RbSnPSe₄ (P2₁/m, no. 11); r2SCAN+rVV10; EFG V_zz (Rb) 2.72 ×10²¹ V/m²; η of the EFG at Rb 0.79; Rb NQCC (absolute value) 8.77 MHz; highest-frequency Rb NQR line 4.82 MHz; EFG V_zz (Sn) 8.41 ×10²¹ V/m²; η of the EFG at Sn 0.17
ZnGa₂Te₂Se₂ (P1, no. 1); r2SCAN+rVV10; EFG V_zz (Zn) 0.58 ×10²¹ V/m²; η of the EFG at Zn 0.54; Zn NQCC (absolute value) 1.70 MHz; highest-frequency Zn NQR line 0.485 MHz